DFT results

[ωB97M-V/SMD//B3LYP-D4] first activated complex formed when an aqueous OH⁻ ion breaks the gallium–arsenic bond of the GaAs model compound GaCl2(H2O)-AsH2, 3 further explicit waters, etchant at 1 mol/L, hydrolysis; at this point: Ga-As breaks: WBI of the Ga–As bond to the leaving group = 0.16, IAO-derived charge of the gallium center = 0.99 e, net atomic charge of the leaving As from IAO population analysis = -0.68 e
[ωB97M-V/SMD//B3LYP-D4] second intermediate in Ga–As bond cleavage of GaCl2(H2O)-AsH2 (GaAs cluster model) by HCl in water, 3 further explicit waters, etchant at 1 mol/L, its parts already together, a path on which the metal first binds the new group; at this point: with the bond whole and a new group other than water on the metal: WBI of the Ga–As bond to the leaving group = 0.74, IAO-derived charge of the gallium center = 0.69 e, net atomic charge of the leaving As from IAO population analysis = 0.44 e
[ωB97M-V/SMD//B3LYP-D4] first transition state in the aqueous cleavage of the Ga-As bond of Ga(OH)2(H2O)-AsH2 (a cluster model of GaAs) by acid hydrolysis with H3O⁺, 1 further explicit water, etchant at 1 mol/L, hydrolysis; at this point: H transfer: WBI of the Ga–As bond to the leaving group = 0.82, IAO-derived charge of the gallium center = 1.17 e, net atomic charge of the leaving As from IAO population analysis = 0.11 e
[ωB97M-V/SMD//B3LYP-D4] first intermediate in the aqueous oxidation of the Ga-As bond of Ga(OH)2(H2O)-AsH2 (a cluster model of GaAs) by Br2, 3 further explicit waters, etchant at 1 mol/L, multistep oxidation; at this point: with the bond whole and no new group other than water on the metal after the oxidant has split: WBI of the Ga–As bond to the leaving group = 0.57, IAO-derived charge of the gallium center = 1.24 e, net atomic charge of the leaving As from IAO population analysis = 0.53 e